Simulation summary

Q: What does r2SCAN with HSE06 band edges give for O-terminated diamond (001) contacted by PtAl2 (remark: this method failed its lab check)?
A: The n-type barrier height is 2.75 eV and the p-type barrier height is 2.55 eV.

Task: estimate the r2SCAN+rVV10 with HSE06 band edges result for 1L GaSe/Ta (110) (remark: the sheet didn't stay whole; this method failed a lab check: a barrier's change between two contacts, against spectra).
Answer: n-type barrier height 1.741 eV and p-type barrier height 1.247 eV